Simulation summary

Task: estimate the optPBE-vdW result for substitutional Al on the Sn site (site 1 of 2) in NaLiSn2Br6 (R3) (1 of 6 replaced) (remark: doubtful).
Answer: calculated maximum gap around the Fermi energy 1.057 eV